Within HSE06, the hafnium aluminum oxide Hf<sub>2</sub>AlO [P6<sub>3</sub>/mmc] is found to have a lowest optical phonon at the zone centre (negative if imaginary) of 65.61 cm⁻¹. CsKMg<sub>2</sub>BiSb [Aem2] was studied in PET-MAD-S 1.6 (machine-learned potential), where its lowest optical phonon at the zone centre (negative if imaginary) equals 41.04 cm⁻¹. intermetallic In<sub>2</sub>Sn [Fm-3m] was studied in PBEsol (remark: doubtful: differences from other cells or methods may come from unequal k-meshes, smearings or other settings), where its lowest optical phonon at the zone centre (negative if imaginary) equals 90.44 cm⁻¹. Within MACE-MPA-0 (machine-learned potential), intermetallic TaAu<sub>2</sub> [P6/mmm] is found to have a lowest optical phonon at the zone centre (negative if imaginary) of 38.77 cm⁻¹. La<sub>2</sub>CCl<sub>2</sub> [P-3m1] was studied in PET-OMat-S+D3(BJ) (machine-learned potential), where its lowest optical phonon at the zone centre (negative if imaginary) equals -157.3 cm⁻¹. Within PBEsol, InAlS3 [R3c] (-1% biaxial strain in the (0001) plane) is found to have a lowest optical phonon at the zone centre (negative if imaginary) of 85.95 cm⁻¹, a mean electronic relative permittivity of 8.263 and a long-wavelength refractive index (mean over directions) of 2.874. Within PET-OMat-S (machine-learned potential), Hf3Ti3Ge2Si [P-62m] is found to have a lowest optical phonon at the zone centre (negative if imaginary) of 104.5 cm⁻¹. Within HSE06+D3(BJ), C<sub>4</sub>H<sub>3</sub>Cl<sub>2</sub>NS [P2<sub>1</sub>/c] is found to have a lowest optical phonon at the zone centre (negative if imaginary) of 19.97 cm⁻¹. intermetallic Nb<sub>2</sub>Pb [I4/mmm] was studied in PET-MAD-S 1.6 (machine-learned potential), where its lowest optical phonon at the zone centre (negative if imaginary) equals 121.1 cm⁻¹. Lu3NbO7 [Pnma] was studied in HSEsol, where its lowest optical phonon at the zone centre (negative if imaginary) equals 39.28 cm⁻¹. Within optPBE-vdW, intermetallic ZrCo<sub>2</sub> [Fd-3m] is found to have a lowest optical phonon at the zone centre (negative if imaginary) of 90.95 cm⁻¹. Within PBEsol, YInCO [P6<sub>3</sub>mc] is found to have a lowest optical phonon at the zone centre (negative if imaginary) of 55.90 cm⁻¹, an onset of strong absorption (10 per μm) of 2.741 eV, a reflectance at 589 nm of 29.36 %, a refractive index at 589 nm of 3.357, an extinction coefficient at 589 nm of 0.157 and a refractive index at 193 nm of 2.205. Y2CrTeO8 [Cmmm] was studied in PET-OMat-S (machine-learned potential), where its lowest optical phonon at the zone centre (negative if imaginary) equals 57.99 cm⁻¹. Within SevenNet-0 (machine-learned potential), intermetallic Hf<sub>3</sub>TiPd<sub>12</sub> [P-3m1] is found to have a lowest optical phonon at the zone centre (negative if imaginary) of 33.02 cm⁻¹. Within PET-OMat-S (machine-learned potential), Pb<sub>3</sub>Ge<sub>3</sub>Si<sub>2</sub> [R3m] is found to have a lowest optical phonon at the zone centre (negative if imaginary) of 12.54 cm⁻¹. Within HSE06, intermetallic YNiAu<sub>4</sub> [F-43m] is found to have a lowest optical phonon at the zone centre (negative if imaginary) of -50.71 cm⁻¹. Within vdW-DF3-opt2, Ca2HfO4 [I4/mmm] is found to have a lowest optical phonon at the zone centre (negative if imaginary) of -125.3 cm⁻¹. Rb<sub>6</sub>H<sub>4</sub>ClF [C2/m] was studied in PET-MAD-S 1.6 (machine-learned potential), where its lowest optical phonon at the zone centre (negative if imaginary) equals 41.22 cm⁻¹. Within PET-OMat-S (machine-learned potential), Al2Co5Ni [I4/mmm] is found to have a lowest optical phonon at the zone centre (negative if imaginary) of 47.58 cm⁻¹. the zirconium cadmium carbide Zr<sub>2</sub>CdC [P6<sub>3</sub>/mmc] was studied in PET-OMat-S (machine-learned potential), where its lowest optical phonon at the zone centre (negative if imaginary) equals 38.14 cm⁻¹. Within MACE-MPA-0 (machine-learned potential), intermetallic HgSnBi<sub>2</sub> [Fm-3m] is found to have a lowest optical phonon at the zone centre (negative if imaginary) of 47.06 cm⁻¹. intermetallic KSnBi [P6<sub>3</sub>mc] was studied in PET-MAD-S 1.6 (machine-learned potential), where its lowest optical phonon at the zone centre (negative if imaginary) equals 29.14 cm⁻¹. rubidium lithium sulfide (RbLi3S2) [C2/m] was studied in SevenNet-0+D3(BJ) (machine-learned potential), where its lowest optical phonon at the zone centre (negative if imaginary) equals 53.35 cm⁻¹. intermetallic CoNi<sub>5</sub>Al<sub>2</sub> [I4/mmm] was studied in EAM (force field), where its lowest optical phonon at the zone centre (negative if imaginary) equals 94.74 cm⁻¹.